First-principles data

At the hybrid DFT (HSE06) level, tetragonal Ba₂CaReO₆ shows a DOS within ~0.2 eV of EF of 0.408 states/eV per atom.
According to DFT (r2SCAN), MgTaAu6 (P4/mmm) has a DOS within ~0.2 eV of EF of 0.559 states/eV per atom.
At the DFT (r2SCAN) level, Cs2TaCl4I2 (I4/mmm) shows a DOS within ~0.2 eV of EF of 0.977 states/eV per atom.
According to rSCAN, HfVMo₂N₄ (P3m1) (remark: doubtful: the average over energy may be far from the value at the Fermi level itself, and can even change the other way) has a DOS within ~0.2 eV of EF of 0.446 states/eV per atom.
According to DFT-PBEsol, CaPt₂ZnGa (P4/nmm) has a DOS within ~0.2 eV of EF of 0.368 states/eV per atom, a G_Hill of 30.57 GPa, an E_Hill of 84.42 GPa, an elastic constant C11 of 137.9 GPa, an elastic constant C12 of 98.63 GPa and an elastic constant C13 of 106.0 GPa.
According to PBEsol+SOC, Ce₂MnCuSi₄ (Amm2) has a DOS within ~0.2 eV of EF of 1.427 states/eV per atom, a maximum local spin moment of 1.121 μB and a largest orbital moment magnitude on any atom of 0.068 μB.
At the WC level, ordered HgTe₀.₅S₀.₅ (P4/mmm) shows a DOS within ~0.2 eV of EF of 0.523 states/eV per atom and a Fermi velocity averaged over the Fermi surface of 6.339 10⁵ m/s.
At the v2-sregTM level, Nb₄InGaC₂ (P6̄m2) shows a DOS within ~0.2 eV of EF of 0.440 states/eV per atom.